| crystal | system | theory | remark | result |
|---|---|---|---|---|
| initially bare Nb(110), after adsorbing 6.5 H per nm² | 0.92 nm² cell | r²SCAN+rVV10 | - | mean Bader charge before the modification (surface Nb bonded to 2 H of the added atoms) -0.10 e; mean Bader charge after the modification (surface Nb bonded to 2 H of the added atoms) 0.33 e; mean length of the intact back bonds to Nb before the modification (surface Nb bonded to 2 H of the added atoms) 2.827 Å; mean length of the intact back bonds to Nb after the modification (surface Nb bonded to 2 H of the added atoms) 2.853 Å |
| initially bare Au(100), after adsorbing 3.0 I per nm² | 1.34 nm² cell | r²SCAN+rVV10 | - | mean Bader charge before the modification (surface Au bonded to 1 I of the added atoms) -0.05 e; mean Bader charge after the modification (surface Au bonded to 1 I of the added atoms) 0.01 e; mean length of the intact back bonds to Au before the modification (surface Au bonded to 1 I of the added atoms) 2.891 Å; mean length of the intact back bonds to Au after the modification (surface Au bonded to 1 I of the added atoms) 2.952 Å |
| H-passivated Ge(110) slab, one H per top Ge atom, with 4.4 H per square nanometre adsorbed on it | in-plane supercell area: 1.36 nm2 | r²SCAN+rVV10 | a rebuilt layer, which a real surface needn't reach | mean Bader charge before the modification (surface Ge bonded to 1 H of the added atoms) 0.10 e; mean Bader charge after the modification (surface Ge bonded to 1 H of the added atoms) 0.41 e; mean length of the intact back bonds to Ge before the modification (surface Ge bonded to 1 H of the added atoms) 2.443 Å; mean length of the intact back bonds to Ge after the modification (surface Ge bonded to 1 H of the added atoms) 2.434 Å |
| β-phase Si3N4(0001) with 6.0 OH and 6.0 NH per nm² and 5.3 HF per nm² adsorbed on it | in-plane supercell area: 1.50 nm2 | r²SCAN+rVV10 | a rebuilt layer, which a real surface needn't reach; the starting surface has a lower form | mean Bader charge before the modification (lifted surface N bonded to 1 H of the added atoms) -2.01 e; mean Bader charge after the modification (lifted surface N bonded to 1 H of the added atoms) -1.63 e; mean length of the intact back bonds to Si before the modification (lifted surface N bonded to 1 H of the added atoms) 1.716 Å; mean length of the intact back bonds to Si after the modification (lifted surface N bonded to 1 H of the added atoms) 1.680 Å |
| initially bare Mo(211), after adsorbing 2.1 S per nm² | 0.97 nm² cell | r²SCAN+rVV10 | r2SCAN+rVV10's magnetism here may be an artefact | mean Bader charge before the modification (surface Mo bonded to 1 S of the added atoms) -0.05 e; mean Bader charge after the modification (surface Mo bonded to 1 S of the added atoms) 0.15 e; mean length of the intact back bonds to Mo before the modification (surface Mo bonded to 1 S of the added atoms) 2.679 Å; mean length of the intact back bonds to Mo after the modification (surface Mo bonded to 1 S of the added atoms) 2.689 Å |
| O/Ir(111) with 23.6 O atoms nm⁻² adsorbed on the originally clean surface | in-plane supercell area: 0.76 nm2 | r²SCAN+rVV10 | a rebuilt layer, which a real surface needn't reach; r2SCAN+rVV10's magnetism here may be an artefact | mean Bader charge before the modification (surface Ir bonded to 1 O of the added atoms) 0.05 e; mean Bader charge after the modification (surface Ir bonded to 1 O of the added atoms) 0.26 e; mean length of the intact back bonds to Ir before the modification (surface Ir bonded to 1 O of the added atoms) 2.709 Å; mean length of the intact back bonds to Ir after the modification (surface Ir bonded to 1 O of the added atoms) 2.690 Å |
| hydroxylated monoclinic ZrO2(001) with 7.5 μ-OH per nm², after adsorbing 7.5 HF/nm² | in-plane supercell area: 1.07 nm2 | r²SCAN+rVV10 | a rebuilt layer, which a real surface needn't reach | mean Bader charge before the modification (surface Zr bonded to 1 F of the added atoms) 2.67 e; mean Bader charge after the modification (surface Zr bonded to 1 F of the added atoms) 2.73 e; mean length of the intact back bonds to O before the modification (surface Zr bonded to 1 F of the added atoms) 2.157 Å; mean length of the intact back bonds to O after the modification (surface Zr bonded to 1 F of the added atoms) 2.186 Å |
| initially bare tetragonal SrTiO3(001), SrO-ended, after adsorbing 7.4 HF per nm² | 1.21 nm² cell | r²SCAN+rVV10 | a rebuilt layer, which a real surface needn't reach | mean Bader charge before the modification (surface Ti bonded to 1 F of the added atoms) 2.32 e; mean Bader charge after the modification (surface Ti bonded to 1 F of the added atoms) 2.33 e; mean length of the intact back bonds to O before the modification (surface Ti bonded to 1 F of the added atoms) 1.957 Å; mean length of the intact back bonds to O after the modification (surface Ti bonded to 1 F of the added atoms) 1.925 Å |